compound	functional	remark	result
the gas-phase dissociative ionization e⁻ + CoCp(N2) → CoCp⁺ + N2 + 2 e⁻	PBE0-D3(BJ)//ωB97X-D3(BJ)	not checked against measurements	0 K thermochemical limit for the reaction 7.80 eV
*HCHO → *CH2 + *O on NiSi2(111) (Si-terminated)	harmonic transition-state theory on rev-vdW-DF2	this method missed its lab check on barriers	log10(kf/s⁻¹) at 200 °C 3.1; log10(kf/s⁻¹) at 300 °C 5.0; log10(kf/s⁻¹) at 400 °C 6.2; log10(k_rev/s⁻¹) at 300 °C, per site at unit coverages 5.0; base-10 logarithm of the reactive sticking coefficient at 300 °C -0.3